Compound	Symmetry	Method	Bulk modulus K [GPa]
P2Sb2Ti3Zr	P3m1	r²SCAN	120